Calculated properties

According to PBEsol at r2SCAN's lattice, C on O's site in alpha-quartz SiO2 (space group P3221) (charge -1, C1 symmetry, atom: the defect's C, with 2 Si as neighbours) has an ω<sub>E</sub> (stiffest axis, all other atoms clamped) of 993 1/cm. According to RPBE at r2SCAN's lattice, B on Si's site next to Cl on C's site in 4H-SiC (space group P63mc) (4H polytype, charge 0, C1 symmetry, atom: the defect's B, with 3 C as neighbours) has an ω<sub>E</sub> (stiffest axis, all other atoms clamped) of 756 1/cm. According to r²SCAN, C on Si's site next to Zn on Si's site in diamond cubic Si (space group Fd-3m) (charge -2, C3v symmetry, atom: the defect's C, with 3 Si and 1 Zn as neighbours) has an ω<sub>E</sub> (stiffest axis, all other atoms clamped) of 630 1/cm, a single-atom vibrational frequency along the axis of intermediate stiffness with all other atoms frozen of 624 1/cm and a single-atom vibrational frequency in the softest direction with all other atoms frozen of 464 1/cm.